First-principles data

With r2SCAN, we obtain for SrYAl4 (No. 216) (+1% biaxial strain in the (110) plane) a ρ of 3.587 g/cc, an average distance from each atom to its closest neighbor of 2.997 Å, a distance from aluminum to the closest atom in its first coordination shell of 2.815 Å, a longest center-to-vertex distance in the Al coordination polyhedron of 2.889 Å and a strain along the (110) plane normal of -0.534 %.
With r2SCAN, we obtain for TaTi2MoCo2 (No. 42) a ρ of 9.397 g/cc, an average distance from each atom to its closest neighbor of 2.517 Å, an a-axis lattice constant of 4.947 Å, a b-axis lattice constant of 8.554 Å, a c of 8.193 Å and an average of the 15 shortest interatomic distances from the Ti site of 2.911 Å.
Calculations on BaAsO3 (Fm-3m) with HSE06 yield a ρ of 6.684 g/cc, an average distance from each atom to its closest neighbor of 2.095 Å, an a-axis lattice constant of 8.027 Å and an avg. distance from As to its 6 NNs of 2.007 Å.
With r2SCAN, we obtain for FeCo5Te6 (No. 148) a ρ of 8.975 g/cc, an average distance from each atom to its closest neighbor of 2.591 Å, an a-axis lattice constant of 6.694 Å, a c of 15.96 Å, an avg. distance from Co to its 8 NNs of 2.614 Å and an avg. distance from Fe to its 8 NNs of 2.612 Å.
Calculations on Hg3STe2 (No. 36) with r2SCAN yield a ρ of 7.676 g/cc, an average distance from each atom to its closest neighbor of 2.664 Å, an a-axis lattice constant of 13.49 Å, a b-axis lattice constant of 7.739 Å, a c of 7.369 Å and an avg. distance from Te to its 4 NNs of 2.842 Å.
With r2SCAN, we obtain for ordered In0.5Ga0.5Sb (No. 115) (4 + 4 superlattice) a ρ of 5.563 g/cc, an average distance from each atom to its closest neighbor of 2.740 Å, an a-axis lattice constant of 4.491 Å, a c of 25.34 Å, an avg. distance from In to its 4 NNs of 2.810 Å and an avg. distance from Ga to its 4 NNs of 2.688 Å.
With r2SCAN, we obtain for Sc2CuIn (No. 123) a ρ of 5.661 g/cc, an average distance from each atom to its closest neighbor of 2.885 Å, an a-axis lattice constant of 3.331 Å, a c of 7.091 Å and an average of the 8 shortest interatomic distances from the Cu site of 2.815 Å.
Calculations on Ag3CuAl2 (No. 6) with PBEsol yield a ρ of 8.033 g/cc, an average distance from each atom to its closest neighbor of 2.661 Å, an a-axis lattice constant of 4.135 Å, a b-axis lattice constant of 3.595 Å, a c of 6.445 Å and an angle between the a and c axes of the conventional cell of 107.9 deg.
With r2SCAN, we obtain for hafnium germanate (No. 113) a ρ of 7.997 g/cc, an average distance from each atom to its closest neighbor of 1.928 Å, an a-axis lattice constant of 4.618 Å, a c of 6.137 Å and an average of the 6 shortest interatomic distances from the Hf site of 2.073 Å.
Calculations on AuCuGa2Te3Se (No. 8) with r2SCAN yield a ρ of 6.562 g/cc, an average distance from each atom to its closest neighbor of 2.511 Å, an a-axis lattice constant of 8.512 Å, a b-axis lattice constant of 8.457 Å, a c of 7.401 Å and an angle between the a and c axes of the conventional cell of 125.1 deg.
With r2SCAN, we obtain for Cs2KNb3O9 (No. 156) a ρ of 5.553 g/cc, an average distance from each atom to its closest neighbor of 2.065 Å, an a-axis lattice constant of 5.887 Å, a c of 7.248 Å, an avg. distance from K to its 12 NNs of 2.933 Å and an avg. distance from Cs to its 12 NNs of 2.964 Å.
With r2SCAN, we obtain for SrMg2CuGa (No. 107) a ρ of 3.867 g/cc, an average distance from each atom to its closest neighbor of 2.747 Å, an a-axis lattice constant of 4.473 Å, a c of 11.57 Å and an average of the 5 shortest interatomic distances from the Cu site of 2.688 Å.
With r2SCAN, we obtain for MgHg2Te3 (I-4m2) a ρ of 6.408 g/cc, an average distance from each atom to its closest neighbor of 2.820 Å, an a-axis lattice constant of 4.640 Å, a c of 19.46 Å and an average of the 4 shortest interatomic distances from the Mg site of 2.798 Å.
Calculations on ordered Ta0.5Nb0.5N (No. 69) with r2SCAN yield a ρ of 9.869 g/cc, an average distance from each atom to its closest neighbor of 2.091 Å, an a-axis lattice constant of 8.299 Å, a b-axis lattice constant of 8.508 Å, a c of 8.632 Å and an avg. distance from Nb to its 4 NNs of 2.137 Å.
With r2SCAN, we obtain for Pd (R-3m) a ρ of 11.76 g/cc, an average distance from each atom to its closest neighbor of 2.757 Å, an a-axis lattice constant of 2.757 Å, a c of 20.54 Å and a closest interatomic contact involving palladium of 2.757 Å. Experimentally, Pd (Fm-3m) has a density of 12.02 g/cm³ (at STP).
With r2SCAN, we obtain for Nb4Rh (No. 87) a ρ of 9.208 g/cc, an average distance from each atom to its closest neighbor of 2.796 Å, an a-axis lattice constant of 7.183 Å, a c of 3.317 Å and an average of the 8 shortest interatomic distances from the Nb site of 2.813 Å.